DFT results

DFT-PBEsol predicts that a gallium atom occupying a zinc lattice site (Ga$_\text{Zn}$) (site 2 of 3) in La$_{2}$Zn$_{4}$Al$_{3}$Si in C222 (1/12 substitution) has a substitutional energy of -0.29 eV.

DFT (r2SCAN) gives the (10-10) surface of Ti2Co3Si in P63/mmc (4.1 Å film) an average nearest-neighbour interatomic distance of 2.378 Å, a slab thickness between the outermost nuclei of 2.997 Å and a closest atom–atom distance of 2.269 Å.

DFT-PBEsol predicts that a selenium atom occupying a tellurium lattice site (Se$_\text{Te}$) in PdTe$_{2}$O$_{5}$ in C2/c (1/8 substitution) (remark: doubtful: it relaxed to a cell whose proportions differ from the given one's by over 8%) has a substitutional energy of 0.58 eV.

rev-vdW-DF2 gives a Sc$_{4}$Rh$_{2}$AuCu(10$\bar{1}$0) slab in R$\bar{3}$m (film thickness 6.6 Å) (remark: doubtful: it includes the strain energy of another functional's geometry) a surface energy of 1.66 J/m².

DFT-PBEsol predicts that In$_{2}$Ga$_{2}$N$_{3}$As in Cm has a lattice parameter a of 13.43 Å, a length of lattice vector b of 3.415 Å, a cell parameter along the c axis of 6.231 Å, a crystallographic density D$_{x}$ of 6.349 g cm⁻³, an average nearest-neighbour interatomic distance of 2.083 Å and a cell angle beta (conventional cell) of 117.2 deg.

TASK predicts that Ba2IrNiO6 in Fm-3m has a maximum local spin moment of 1.755 μB.

hybrid DFT (HSE06) gives CuIn$_{2}$PSe$_{2}$ in I$\bar{4}$m2 a calculated largest gap near E$_{F}$ of 0.811 eV and a calculated gap between the highest occupied and lowest unoccupied levels of 0.811 eV.

PBEsol+D3(BJ) gives Hg3Zn12S3As2Se10 in Cm (far pair) (remark: doubtful: it includes the strain energy of another functional's geometry) a pair interaction energy E$_{int}$ (negative values indicate attraction) of -0.276 eV.